Compound; Space group; System; Method; Remark; Substitution energy E_sub [eV]
hexagonal diamond Sn; P6_3/mmc; substitutional P, 1 in every 36 substituted; LDA; doubtful: it includes the strain energy of another functional's geometry; 0.69
Mg2SnSiO6; R3; Ga substituting for Si, 1 in 4; PBEsol; -; 4.76
Ba3P; P-31m; Sr substituting for Ba, 1 in 18; PBEsol; -; 0.01
rhombohedral AgLaO2; R-3m; Ce-for-La substitution, 1 in every 7 substituted; PET-OMat-S (machine-learned potential); -; -0.37
trigonal PtSeTe; P3m1; As-for-Se substitution, 1 in every 9 substituted; MACE-MPA-0 (machine-learned potential); doubtful: it includes the strain energy of another functional's geometry; 0.20
triclinic Sn2Cd2GeO8; P-1; vanadium-for-Sn substitution, 1 in every 4 substituted; r2SCAN; -; -2.84
cubic Ag3CuCl4; P-43m; Co-for-Cu substitution, 1 in every 4 substituted; PET-OMat-S+D3(BJ) (machine-learned potential); -; 0.81
trigonal Mo4S2Se5Te; P3m1; Cl-for-S substitution (site 1 of 2), 1 in every 6 substituted; LDA; doubtful: it includes the strain energy of another functional's geometry; 0.99
trigonal NbSiC2; P3m1; In-for-Nb substitution, 1 in every 9 substituted; SevenNet-l3i5 (machine-learned potential); -; 1.53
tetragonal Cu3YBa2O8; P4/mmm; La-for-Ba substitution, 1 in every 4 substituted; PBE; -; -3.26
WMoSeTe3; P3m1; Cl substituting for Se, 1 in 4; PBEsol; doubtful: it includes the strain energy of another functional's geometry; 0.69
triclinic PtPdGe; P1; In-for-Ge substitution (site 1 of 3), 1 in every 9 substituted; PET-OMAD-S (machine-learned potential); -; 0.40
orthorhombic ZnCdSeS; Pmm2; As-for-S substitution, 1 in every 8 substituted; PBE; -; 2.16
WSeTe; -; Cl-for-Se substitution in a sheet, 1 in every 12 substituted; r²SCAN+D3(BJ)-ATM; doubtful: it includes the strain energy of another functional's geometry; 0.97
Ti2AlC MAX phase; P63/mmc; P substituting for C, 1 in 8; PBEsol; -; 0.99
trigonal Ta5ZrC6; P-3m1; Se-for-C substitution (site 1 of 3), 1 in every 24 substituted; PET-MAD-S 1.6 (machine-learned potential); -; 2.26